{"formula": "Cs2SnI6", "sg": "Fm-3m", "xc": "PBE0@PBE", "theoretical direct band gap [eV]": 1.696}
{"formula": "Ge2STe", "sg": "Cm", "case": "(010) surface, 8.1 Å film", "xc": "HSE03", "theoretical direct band gap [eV]": 1.465}
{"formula": "Mg2ZnO3", "sg": "Immm", "xc": "PBEsol0", "theoretical direct band gap [eV]": 5.639}
{"formula": "CaHgF4", "sg": "Cmmm", "case": "(010) surface, 11.1 Å film", "xc": "DFT-PBEsol", "theoretical direct band gap [eV]": 1.956}